monoclinic Cs4SnSiP4 (space group C2, monoclinic) by r²SCAN+rVV10 => average volume per atom 34.2 A^3/atom
monoclinic Na2SnS3 (space group C2/m, monoclinic) by r²SCAN+rVV10 => average volume per atom 20.9 A^3/atom
AlI2Br (space group C2/m) by r²SCAN+D4 => average volume per atom 41.0 A^3/atom
monoclinic Ba3N4 (space group C2, monoclinic) by r²SCAN => average volume per atom 25.2 A^3/atom